{"compound": "Si–H bond-breaking reaction of the model silicon cluster SiH(SiH3)(OH)-H with OH⁻ in water", "system": "3 further explicit waters, etchant at 1 mol/L, an alternative to the lowest path found, associative path", "method": "r2SCAN-D4/SMD//B3LYP-D4", "remark": "this method missed its lab check", "activation free energy at 25 °C (largest rise from the reactants or any earlier minimum) [kJ/mol]": 53.6}
{"compound": "product complex (PC) for the ligand exchange InCl3(g) + In(CH3)3(g) → In(CH3)Cl2(g) + In(CH3)2Cl(g)", "system": "singlet", "method": "ωB97X-D3(BJ)", "separation of the indium and chlorine atoms between which the reaction forms a bond [Å]": 2.59, "indium-chlorine bond order from Mayer analysis for the bond that the reaction forms": 0.45}
{"compound": "amorphous Ga-Zn oxide (Ga:Zn = 5:1)", "system": "O atom (bonded to 3 Ga at 1.82 to 1.96 Å), defect-free, quenched sample 4", "method": "LAK on r2SCAN geometries", "remark": "such values missed their lab check; a learned potential made the glass", "¹⁷O C_Q [MHz]": 5.70}
{"compound": "step CH3OH* → CH2OH* + H* on hfac-precovered Ru(0001) (1.3 hfac/nm²)", "system": "1.59 nm² cell, hfac: hexafluoroacetylacetonate", "method": "rev-vdW-DF2", "remark": "not checked against measurements", "ΔE of reaction with adsorbates at infinite separation [eV]": -0.17}
{"compound": "OsAl", "space_group": "Pm-3m", "system": "rearranged defect that replaces one Al with N", "method": "r²SCAN", "remark": "not checked against measurements; may not be converged with the cell's size; may depend on the cell's size; probably only metastable against splitting into two defects", "formation energy relative to that of off-center N on Al's site [eV]": -0.11}
{"compound": "a shorted capacitor of polar (Pca21) Hf0.5Zr0.5O2 (001) between Pt(110) electrodes", "system": "8 cation planes thick, ordered alloy, fcc Pt strained to fit the film, abrupt single-domain model, polarization counted from cubic fluorite", "method": "r2SCAN+rVV10", "remark": "the same calculation in HSE06 missed its lab check; the electrode is strained by up to 5.7%; an electrode reconstructed", "p-type Schottky barrier with polarisation pointing towards the interface [eV]": 1.31}
{"compound": "the reaction NH3* + Cl* → NH2* + HCl* on Al-terminated NiAl(100)", "method": "harmonic transition-state theory on rev-vdW-DF2", "remark": "this method missed its lab check on barriers; a lower minimum lies just before the saddle; a reactant or product has no intact minimum", "log₁₀(k1/s⁻¹), forward step, per site with θ = 1 for each adsorbed reactant, T = 200 °C": -5.1, "log₁₀(k1/s⁻¹), forward step, per site with θ = 1 for each adsorbed reactant, T = 300 °C": -2.1, "log₁₀(k1/s⁻¹), forward step, per site with θ = 1 for each adsorbed reactant, T = 400 °C": 0.0}
{"compound": "uncovered (110) face of tungsten", "system": "N atom (bonded to 2 C and Si, and to W of the surface) of intact adsorbed trimethyl(pyrrolidino)silane, coverage 0.88 per nm²", "method": "r2SCAN+rVV10", "r(N-C) [Å]": 1.51, "r(N-Si) [Å]": 1.82, "d(N–W_surf) [Å]": 2.48, "Δz above the uppermost heavy atom of the adsorbate-free surface [Å]": 2.6}
{"compound": "amorphous ternary oxide containing indium and zinc in a mole ratio of 2 to 1", "system": "metal atom (of those within 4 Å) whose 1s level changes most at interstitial H (charge +1)", "method": "HSE06 ΔSCF on r2SCAN geometries", "remark": "not checked against measurements; a learned potential made the glass; some sites include a lasting rearrangement of the glass", "intersite spread in the chemical shift of the In 3d photoelectron binding energy (1σ, restricted to the 18 sites where that atom is In) [eV]": 0.22}
{"compound": "oxygen vacancy in amorphous In–Ti–O (In:Ti = 5:1)", "system": "mean over sites", "method": "HSE06", "remark": "a learned potential made the glass; not checked against measurements", "Em,min for one vacancy hop, q = +2 [eV]": 0.54}
{"compound": "a shorted capacitor of polar (Pca21) Hf0.5Zr0.5O2 (001) between Si-ended CoSi2(001) electrodes", "system": "10 cation planes thick, ordered alloy, fluorite-type CoSi2 strained to fit the film, abrupt single-domain model, polarization counted from cubic fluorite", "method": "r2SCAN+rVV10", "remark": "this method missed its lab check; the electrode is strained by up to 5.1%; includes any change in the interface's bonding", "electron barrier with polarization pointing away from the electrode minus that with it pointing toward the electrode [eV]": -0.01, "eff. screening length [Å]": -0.001}
{"compound": "one Sr interstitial in porous carbon-doped oxide (SiCOH) with a methyl-to-Si ratio of 2/3", "system": "charge +2, Fermi level at mid-gap, mean over cells' lowest sites", "method": "HSE06 on r2SCAN geometries", "remark": "not checked against measurements; the glass is a bond-switching model", "solution energy relative to a free strontium atom [eV]": -3.10}